Compound & Symmetry & System & Method & Calculated E_gap [eV] & observed \\
\hline
orthorhombic InAlN2 & Pna21 & - & DD-RSH-CAM with spin-orbit coupling & 3.2 & Al0.5In0.5N (alloy, wurtzite, P63mc): optical gap 2.56 eV (film, sputtered on sapphire, degenerate n-type 10^20-10^21 cm-3, Burstein-Moss shifted) \\
Te2SO7 & Pmn21 & - & HSE & 5.0 & - \\
trigonal Sr4Ag7Se8 & P3m1 & - & r²SCAN & 0.0 & - \\
Fe2P-type ZrO2 & - & - & r²SCAN & 2.3 & ZrO2 (phase not stated): band gap 5.8 eV (indirect) \\
rhombohedral NaLa4Pd15H & R3m & no spin & r²SCAN & 0.0 & - \\
β-NaAlO2 & - & - & DD-RSH-CAM & 8.5 & - \\
monoclinic Ca2MgSc2HfO8 & P21/c & - & HSEsol & 5.3 & - \\
rhombohedral Rb3NaSrCl6 & R-3c & - & HSE & 6.5 & - \\
triclinic Ca5La6PdGa18O6S36 & P1 & - & HSE & 2.5 & - \\
tetragonal PdS & - & - & HSE & 0.9 & band gap 1.6 eV (approximate, n-type) \\
orthorhombic CaTi2O5 & Pnma & - & HSE & 5.3 & - \\
Be2GeSiAs4 & P21 & - & HSE & 1.3 & - \\